Simulation summary

crystal & system & functional & remark & result \\
\hline
(102)-oriented twin boundary within monoclinic HfO2 & - & DFT (PBEsol) & from thin grains and few k-points, so it can be tenths of an eV off & highest occupied level minus bulk valence band maximum -0.03 eV; lowest empty level relative to the bottom of the bulk conduction band 0.13 eV \\
gaseous AlH(CH3)2 & 10 Pa in 100 Pa N2 & unimolecular rate theory on r2SCAN-D4//PBE0-D3(BJ) & the same calculation in ωB97M-V missed its lab check on main-group rates; faster routes may be missing & log10 of the summed rate of all one-step unimolecular decomposition pathways in s⁻¹ at 100 °C -29.5; log10 of the summed rate of all one-step unimolecular decomposition pathways in s⁻¹ at 200 °C -18.8; log10 of the summed rate of all one-step unimolecular decomposition pathways in s⁻¹ at 300 °C -11.5; log10 of the summed rate of all one-step unimolecular decomposition pathways in s⁻¹ at 400 °C -6.9; temperature at which the total single-step unimolecular decomposition rate constant reaches 0.01 s⁻¹ 570 °C \\
isolated slab with 4 metal-atom layers built from bulk ferroelectric Pca21 ZrO2 in the (001) orientation & polarized along c, with F⁻ adsorbates on the positive surface and fluorine substituted for oxygen on the negative, each at a coverage of 1 per 27 Å² & r2SCAN+rVV10 & not checked against measurements & effective co-ordination number of cation layer 1, counting inwards from the face with positive bound polarisation charge 5.4; effective co-ordination number of cation layer 2, counting inwards from the face with positive bound polarisation charge 6.9; effective co-ordination number of cation layer 3, counting inwards from the face with positive bound polarisation charge 6.6; effective co-ordination number of cation layer 4, counting inwards from the face with positive bound polarisation charge 5.7 \\
vacancy left by a missing La atom in the La-terminated (331) surface of C15 Al2La & without reconstruction, thermodynamically most stable termination & DFT (r2SCAN) & not checked against measurements; this ideal face wouldn't be stable in equilibrium & jump attempt frequency along [-110] in Vineyard's harmonic transition state theory 7.3 THz; unstable-mode frequency at the saddle point, [-110] hop (magnitude) 1.3 THz \\